Sc7W3O20 (#65)
functional: r²SCAN+U
crystal density: 5.54 g/cm^3
energy relative to the most stable decomposition products: 51 meV per atom
D(EF): 0.19 per eV per atom